C6N4S2Cl2 (space group P21/c, monoclinic) by r2SCAN+rVV10 → conduction-band effective mass 2.00 m_e
CaYPd2Al4 (space group Amm2, orthorhombic) by DFT-r2SCAN → average Bader charge of Ca 1.35 e, average Bader charge of Y 1.65 e, average Bader charge of Pd -3.12 e, average Bader charge of Al 0.81 e